{"formula": "diamond cubic silicon", "case": "N–Zn defect pair (N(Si)–Zn(Si)), charge 0, spin 1/2, about Cs symmetry, nucleus: Si with 3 Si at 2.32 to 2.36 Å and 1 Zn at 2.48 Å, with the most spin, mean of 2 alike", "xc": "DD-PBE0 on HSE06 geometries", "net spin within the atom's Voronoi cell [electrons]": 0.147}
{"formula": "monoclinic hafnium oxide", "case": "Ti in an interstitial position, charge +3, spin 1/2, about C1 symmetry, nucleus: Ti with 6 O at 1.89 to 2.67 Å and 2 Hf at 2.57 to 2.69 Å, part of the defect and with the most spin", "xc": "hybrid DFT (HSE06)", "net spin within the atom's Voronoi cell [electrons]": 0.747, "integrated s spin density inside the atomic PAW sphere [electrons]": 0.010, "site-projected net spin of p character (PAW sphere) [electrons]": 0.008, "Nd↑ − Nd↓ in the atom's PAW sphere [electrons]": 0.718}
{"formula": "zinc-blende Si0.5Ge0.5", "case": "Ge vacancy, an ordered alloy, charge -3, spin 1/2, about C2v symmetry, nucleus: Ge with 4 Si at 2.41 to 2.56 Å, 2.56 Å from the atom with the most spin, mean of 2 alike", "xc": "hybrid DFT (HSE06)", "remark": "a lower, rearranged state exists; the state is in doubt", "net spin within the atom's Voronoi cell [electrons]": 0.079, "integrated s spin density inside the atomic PAW sphere [electrons]": 0.015, "site-projected net spin of p character (PAW sphere) [electrons]": 0.031, "Nd↑ − Nd↓ in the atom's PAW sphere [electrons]": 0.002}
{"formula": "tetragonal rutile tin dioxide", "case": "vacancy–H defect pair (V(Sn)–H(i)), charge -2, spin 1/2, about C1 symmetry, nucleus: Sn with 6 O at 2.05 to 2.08 Å, 4.0 Å from the atom with the most spin", "xc": "hybrid DFT (HSE06)", "net spin within the atom's Voronoi cell [electrons]": 0.000}
{"formula": "3C-silicon carbide", "case": "B on the C site, 3C polytype, charge 0, spin 1/2, about C1 symmetry, nucleus: C with 4 Si at 1.88 to 1.90 Å, 3.12 Å from the atom with the most spin", "xc": "r2SCAN on HSE06 geometries", "net spin within the atom's Voronoi cell [electrons]": 0.059}
{"formula": "rutile titanium dioxide", "case": "Al–vacancy defect pair (Al(Ti)–V(O)), charge 0, spin 1/2, about C1 symmetry, nucleus: Ti with 6 O at 1.99 to 2.08 Å, with the most spin", "xc": "PBEsol on HSE06 geometries", "net spin within the atom's Voronoi cell [electrons]": 0.405}
{"formula": "w-aluminum nitride", "case": "N vacancy, charge -2, spin 1/2, about Cs symmetry, nucleus: N with 4 Al at 1.87 to 2.02 Å, 2.02 Å from the atom with the most spin, mean of 2 alike", "xc": "r2SCAN on HSE06 geometries", "net spin within the atom's Voronoi cell [electrons]": 0.021}
{"formula": "monoclinic ZrO2", "sg": "P21/c", "case": "F on O's site, charge 0, spin 1/2, on the O site with 3 Zr at a mean 2.09 Å, about C1 symmetry, nucleus: Zr with 7 O at 2.07 to 2.29 Å, 3.32 Å from the atom with the most spin", "xc": "PBEsol on HSE06 geometries", "net spin within the atom's Voronoi cell [electrons]": 0.072}
{"formula": "alpha-alumina", "case": "Fe in an interstitial position, charge +1, spin 3/2, about Ci symmetry, nucleus: Fe with 6 O at 2.06 to 2.08 Å and 2 Al at 2.19 Å, part of the defect and with the most spin", "xc": "PBEsol on HSE06 geometries", "net spin within the atom's Voronoi cell [electrons]": 2.678}
{"formula": "zinc-blende indium phosphide", "sg": "F-43m", "case": "O on the P site, charge 0, spin 1/2, about Td symmetry, nucleus: P with 4 In at 2.55 to 2.58 Å, 4.09 Å from the atom with the most spin, mean of 12 alike", "xc": "PBEsol on HSE06 geometries", "net spin within the atom's Voronoi cell [electrons]": 0.021}
{"formula": "α-quartz silica", "case": "As–vacancy defect pair (As(Si)–V(Si)), charge 0, spin 1/2, about C1 symmetry, nucleus: Si with 4 O at 1.60 to 1.61 Å, 4.13 Å from the atom with the most spin", "xc": "DD-PBE0 on HSE06 geometries", "net spin within the atom's Voronoi cell [electrons]": 0.000}
{"formula": "hexagonal gallium nitride", "case": "F–F defect pair (F(i)–F(i)), charge -1, spin 1/2, about Cs symmetry, nucleus: F with 1 Ga at 1.92 Å, part of the defect, 2.28 Å from the atom with the most spin, mean of 2 alike", "xc": "r2SCAN on HSE06 geometries", "net spin within the atom's Voronoi cell [electrons]": 0.037}
{"formula": "IGZO", "sg": "P2/m", "case": "Mn on the Ga site, Ga and Zn ordered in rows, charge +2, spin 1, about Cs symmetry, nucleus: In with 6 O at 2.13 to 2.28 Å, 3.61 Å from the atom with the most spin, mean of 2 alike", "xc": "DD-PBE0 on HSE06 geometries", "net spin within the atom's Voronoi cell [electrons]": 0.002}
{"formula": "ZB gallium arsenide", "case": "As-on-Ga antisite, charge +1, spin 1/2, about Td symmetry, nucleus: Ga with 4 As at 2.45 to 2.46 Å, 6.13 Å from the atom with the most spin, mean of 12 alike", "xc": "hybrid DFT (HSE06)", "net spin within the atom's Voronoi cell [electrons]": 0.004, "integrated s spin density inside the atomic PAW sphere [electrons]": 0.002, "site-projected net spin of p character (PAW sphere) [electrons]": 0.003}
{"formula": "beta-silicon nitride", "case": "C–vacancy defect pair (C(Si)–V(Si)), charge 0, spin 1, about C1 symmetry, nucleus: Si with 4 N at 1.70 to 1.84 Å, 3.02 Å from the atom with the most spin", "xc": "DD-PBE0 on HSE06 geometries", "remark": "the ground state is unsure", "net spin within the atom's Voronoi cell [electrons]": -0.001}
{"formula": "sinoite (disilicon dinitride oxide)", "case": "F–vacancy defect pair (F(O)–V(N)), charge -1, spin 1/2, about C1 symmetry, nucleus: F with 1 Si at 1.68 Å, part of the defect, 1.68 Å from the atom with the most spin", "xc": "r2SCAN on HSE06 geometries", "net spin within the atom's Voronoi cell [electrons]": 0.018}
{"formula": "HfSiO4", "sg": "I41/amd", "case": "vacancy of O next to interstitial H, charge -2, spin 1/2, about C1 symmetry, nucleus: Hf with 1 H at 2.02 Å and 7 O at 2.09 to 2.33 Å, 3.13 Å from the atom with the most spin", "xc": "PBEsol on HSE06 geometries", "net spin within the atom's Voronoi cell [electrons]": 0.172}
{"formula": "zincite (zinc oxide)", "case": "Pt on the Zn site, charge +1, spin 1/2, about Cs symmetry, nucleus: Pt with 5 O at 2.03 to 2.21 Å, part of the defect and with the most spin", "xc": "DD-PBE0 on HSE06 geometries", "net spin within the atom's Voronoi cell [electrons]": 0.598}
{"formula": "A-type lanthanum oxide", "case": "vacancy–H defect pair (V(O)–H(i)), charge -2, spin 3/2, on the O site with 4 La at a mean 2.39 Å, about C3v symmetry, nucleus: La with 6 O at 2.41 to 2.78 Å, with the most spin", "xc": "DD-PBE0 on HSE06 geometries", "remark": "the ground state is unsure", "net spin within the atom's Voronoi cell [electrons]": 0.436}
{"formula": "diamond (carbon)", "case": "vacancy–H defect pair (V(C)–H(i)), charge -2, spin 1/2, about Cs symmetry, nucleus: C with 4 C at 1.54 to 1.56 Å, 2.45 Å from the atom with the most spin, mean of 2 alike", "xc": "r2SCAN on HSE06 geometries", "net spin within the atom's Voronoi cell [electrons]": 0.026}